DFT results

compound & symmetry & method & result \\
\hline
Ag₃MoBr₂Cl₆ & C2/m & r²SCAN+U+rVV10 & site-resolved magnetic moment (Mo) 1.98 μ_B; site-resolved magnetic moment (Br) -0.22 μ_B \\
ThTcAsN & P4/nmm & r²SCAN & site-resolved magnetic moment (Tc) 0.76 μ_B; site-resolved magnetic moment (As) -0.05 μ_B \\
CoIr & P-6m2 & r²SCAN & site-resolved magnetic moment (Co) 2.16 μ_B; site-resolved magnetic moment (Ir) 0.58 μ_B \\
Zr₄NbC₄ & I4/m & r²SCAN & site-resolved magnetic moment (Nb) 0.13 μ_B \\